[r2SCAN] Al₄RbK₃As₄O₂ in No. 1: energy relative to the composition-weighted average of Rb₂Al₂As₂O and K₂Al₂As₂O in their C2/m forms = 2.461 meV atom⁻¹